Computed values

r2SCAN meta-GGA predicts that Fe6PtNi (#225) has a density of states within about 0.4 eV of the Fermi energy of 0.910 states/eV per atom, a spin polarization near EF of -71.59 % and a highest spin moment of any atom of 2.958 Bohr magnetons. DFT (PBEsol) gives an isolated sheet of gallium monoselenide (GaSe) an ionization energy of 5.87 eV. DFT (PBE) gives substitutional W on the Nb site in Ca2BiNbO6 (#38) (1 in 4) an energy of substitution of 2.95 eV. PET-MAD-S 1.6+D3(BJ) (machine-learned potential) predicts that substitutional Te on the As site in SrZn2As2 (#164) (1 in 12) has an energy of substitution of 0.03 eV.